When Y2Cu2GeSi [P-6m2, hexagonal] is calculated with r2SCAN, the ρλ along the worst axis is 75.9 ×10⁻¹⁶ Ω m².